[r²SCAN] AlN (P63mc), ordered alloy with B on 1 of 2 Al sites, wurtzite structure, neutral AlBN2 cell of symmetry P3m1, B fills whole (0001) planes, in tension along [0001], other stresses relaxed: distance between the Al-N neighbours that the load stretches most (at 12.5% tensile strain) = 2.179 Å, distance between the Al-N neighbours that the load stretches most (at 15% tensile strain) = 2.285 Å, distance between the Al-N neighbours that the load stretches most (at 16.2% tensile strain) = 2.344 Å, distance between the Al-N neighbours that the load stretches most (at 17.5% tensile strain) = 2.407 Å